{"formula": "Pd8Au(1 0 0) surface", "sg": "I4/mmm", "case": "4.1 Å film", "xc": "PET-MAD-S 1.6 (machine-learned potential)", "surface energy [J/m²]": 1.80}
{"formula": "MnAlSi(0 0 1) surface", "sg": "P4/nmm", "case": "11.4 Å film", "xc": "HSE06", "remark": "doubtful: it includes the strain energy of another functional's geometry", "surface energy [J/m²]": 1.28}
{"formula": "NiAs-type IrSn(1 0 0) surface", "sg": "P63/mmc", "case": "10.0 Å film", "xc": "PET-OMAD-S (machine-learned potential)", "surface energy [J/m²]": 1.56}
{"formula": "Ba4PoI4(0 0 1) surface", "sg": "C2/m", "case": "10.4 Å film", "xc": "rev-vdW-DF2", "remark": "doubtful: it includes the strain energy of another functional's geometry", "surface energy [J/m²]": 0.21}
{"formula": "Ca2Mg5Y(1 0 0) surface", "sg": "I4/mmm", "case": "13.3 Å film", "xc": "LDA", "remark": "doubtful: it includes the strain energy of another functional's geometry", "surface energy [J/m²]": 0.77}
{"formula": "Ti3CoS6", "sg": "R-3", "case": "(11-20) surface, 11.5 Å film", "xc": "LDA", "remark": "doubtful: it includes the strain energy of another functional's geometry", "surface energy [J/m²]": 0.98}
{"formula": "TaNi2Al(1 1 0) surface", "sg": "Fm-3m", "case": "8.4 Å film", "xc": "r2SCAN", "surface energy [J/m²]": 2.21}
{"formula": "MgAgZn2", "sg": "I-4m2", "case": "(100) surface, 4.1 Å film", "xc": "r²SCAN+D3(BJ)", "surface energy [J/m²]": 1.12}
{"formula": "ScAlGe(1 0 0) surface", "sg": "P4/nmm", "case": "7.7 Å film", "xc": "r²SCAN+SOC", "surface energy [J/m²]": 1.22}
{"formula": "RhPt4(10-11) surface", "sg": "R-3m", "case": "9.5 Å film", "xc": "SOGGA", "remark": "doubtful: it includes the strain energy of another functional's geometry", "surface energy [J/m²]": 2.45}
{"formula": "GaAl2N3(1 0 0) surface", "sg": "C2/m", "case": "6.2 Å film", "xc": "CHGNet 0.3.0 (machine-learned potential)", "surface energy [J/m²]": 0.36}
{"formula": "Co2AgAl(11-20) surface", "sg": "P3m1", "case": "6.7 Å film", "xc": "EAM (force field)", "surface energy [J/m²]": 1.40}
{"formula": "CdSn5Se6", "sg": "C2/m", "case": "(010) surface, 12.5 Å film", "xc": "PET-OMat-S (machine-learned potential)", "surface energy [J/m²]": 0.18}
{"formula": "Ga2SiSe(1 1 0) surface", "sg": "I-42d", "case": "4.0 Å film", "xc": "PET-OMat-S (machine-learned potential)", "surface energy [J/m²]": 0.49}
{"formula": "In2Te3(0001) surface", "sg": "R-3c", "case": "6.7 Å film", "xc": "r2SCAN", "surface energy [J/m²]": 0.10}
{"formula": "ZrPd2In(1 1 0) surface", "sg": "P4/mmm", "case": "9.6 Å film", "xc": "LDA", "remark": "doubtful: it includes the strain energy of another functional's geometry", "surface energy [J/m²]": 1.26}
{"formula": "NaCuF3(0 0 1) surface", "sg": "Pnma", "case": "8.1 Å film", "xc": "r²SCAN+D4", "remark": "doubtful: the cells may differ in a second way, such as a distortion that only some of them made, so their differences needn't come from the stated change", "surface energy [J/m²]": 0.48}
{"formula": "RbHgSbSe3(0 0 1) surface", "sg": "P21/c", "case": "4.2 Å film", "xc": "r2SCAN", "surface energy [J/m²]": 0.20}
{"formula": "La3Ni2Ge2(1 0 0) surface", "sg": "Immm", "case": "8.5 Å film", "xc": "r²SCAN+rVV10", "surface energy [J/m²]": 1.31}
{"formula": "InAl3P4(0 1 0) surface", "sg": "Cm", "case": "7.9 Å film", "xc": "r²SCAN+D4", "surface energy [J/m²]": 0.94}
{"formula": "scheelite-type CsTcO4", "sg": "I41/a", "case": "(001) surface, 3.5 Å film", "xc": "HSE06", "remark": "doubtful", "surface energy [J/m²]": 0.10}
{"formula": "CdHg2S3", "sg": "Cc", "case": "(010) surface, 18.6 Å film", "xc": "Stillinger-Weber (force field)", "surface energy [J/m²]": 0.79}
{"formula": "BeZn2Te3(1 0 0) surface", "sg": "Imm2", "case": "4.2 Å film", "xc": "r2SCAN", "surface energy [J/m²]": 0.27}
{"formula": "TaNbMoMn(1 1 0) surface", "sg": "P4mm", "case": "11.0 Å film", "xc": "PET-OMat-S (machine-learned potential)", "surface energy [J/m²]": 2.50}
{"formula": "Ni8Te(0 0 1) surface", "sg": "I4/mmm", "case": "3.6 Å film", "xc": "SevenNet-0 (machine-learned potential)", "surface energy [J/m²]": 1.68}
{"formula": "Ga2AlAsSe3(0 1 0) surface", "sg": "Cm", "case": "9.7 Å film", "xc": "r2SCAN", "remark": "doubtful: the cell's symmetry or starting geometry may have kept it from a lower structure", "surface energy [J/m²]": 0.50}
{"formula": "V2MoCr(1 1 0) surface", "sg": "Fm-3m", "case": "12.6 Å film", "xc": "PBEsol", "surface energy [J/m²]": 3.06}
{"formula": "Co3Cu", "sg": "R-3m", "case": "(11-20) surface, 4.9 Å film", "xc": "HSE06", "remark": "doubtful: it includes the strain energy of another functional's geometry", "surface energy [J/m²]": 1.91}
{"formula": "ScZrZn2(1 1 0) surface", "sg": "P4/mmm", "case": "9.2 Å film", "xc": "HSEsol+SOC", "remark": "doubtful: it includes the strain energy of another functional's geometry", "surface energy [J/m²]": 1.69}
{"formula": "AgZn4", "sg": "C2/m", "case": "(001) surface, 11.6 Å film", "xc": "MACE-MPA-0 (machine-learned potential)", "surface energy [J/m²]": 0.80}
{"formula": "TaRuSi(0 1 0) surface", "sg": "Pnma", "case": "5.8 Å film", "xc": "optB88-vdW", "remark": "doubtful: it includes the strain energy of another functional's geometry", "surface energy [J/m²]": 2.95}
{"formula": "LiMoOsAl(1 1 0) surface", "sg": "F-43m", "case": "6.4 Å film", "xc": "MACE-MPA-0 (machine-learned potential)", "surface energy [J/m²]": 1.86}